Computed values

We ran SevenNet-l3i5 (machine-learned potential) on delta-CsPbI3 [Pnma] (+1.2% shear strain between [001] and [010]) and found that its strain energy Es is 0.088 meV atom⁻¹ and its shear stress τ is 0.048 GPa. We ran PET-MAD-S 1.6 (machine-learned potential) on an ultrathin sheet of ReWO6 (+2.4% in-plane biaxial strain) and found that its strain energy Es is 18.56 meV atom⁻¹ and its mean in-plane 2D stress (positive = tensile) is 6.922 N/m. When NiCoW4 [R-3m, No. 166] is calculated with EAM (force field) (remark: doubtful: it relaxed to a cell whose proportions differ from the given one's by over 8%), the bulk modulus is 203 GPa. We ran GGA-PBEsol on ordered Ta0.5Nb0.5Mo3 [P4/mmm, No. 123] and found that its V/N is 16.2 Å³/atom. When ordered Zn0.5Hg0.5S0.75Se0.25 [Pmm2, No. 25] (uniaxial strain ∥ [100]: -0.8%) is calculated with GGA-PBE (remark: doubtful: the gap is so narrow that the bands may be inverted), the hole effective mass (harmonic mean over directions) is 0.104 mₑ. When ordered WGe0.5Si1.5 [Cm, No. 8] is calculated with GGA-PBEsol, the E_f is -0.33 eV/atom. When BeLiSb [P63mc, No. 186] is calculated with HSE06@PBE, the calculated lowest direct band-gap energy E_dir is 1.701 eV. We ran r2SCAN meta-GGA on FeNaKF4 [I4mm, No. 107] and found that its maximum site-projected spin moment is 3.344 μB. When WNbS2Se2 [P3m1, No. 156] ((0001)-plane biaxial strain: -2.4%) is calculated with PBE+D3(BJ), the V/N is 18.4 Å³/atom. When Sb3Al3P5As [P3m1, No. 156] is calculated with GGA-PBEsol, the DOS near EF (about ±0.4 eV) is 0.289 states/eV per atom. When GeSi5C5Sn [R3, No. 146] ((0001)-plane biaxial strain: -1%) is calculated with PET-OMAD-S (machine-learned potential), the strain energy Es is 3.337 meV atom⁻¹ and the half-trace of the in-plane stress tensor (compression negative) is -4.482 GPa. We ran PBE+D3(BJ) on WMoSe4 [P-3m1] (+4.5% biaxial strain in the (0001) plane) and found that its strain energy Es is 51.30 meV atom⁻¹ and its half-trace of the in-plane stress tensor (compression negative) is 8.692 GPa. When Sn4Cu [Ccce, No. 68] is calculated with GGA-PBE, the E_f is 0.03 eV/atom. We ran MACE-MPA-0 (machine-learned potential) on Fe6LiGe3Si [R3m, No. 160] and found that its arithmetic mean of the Voigt and Reuss shear moduli is 49.68 GPa, its Young's modulus E in the Hill approximation is 130.8 GPa, its single-crystal elastic constant C11 is 218.2 GPa, its single-crystal elastic constant C12 is 112.5 GPa, its single-crystal elastic constant C13 is 56.64 GPa and its single-crystal elastic constant C33 is 195.9 GPa. When BiAgO2 [P4mm, No. 99] is calculated with r2SCAN+rVV10 (remark: doubtful: the gap is so narrow that the bands may be inverted), the electron band mass is 0.46 mₑ. When TaLi7O6 [R3, No. 146] (uniaxial strain ∥ [1-100]: -1.5%) is calculated with HSE06@PBE, the calculated lowest direct band-gap energy E_dir is 6.631 eV.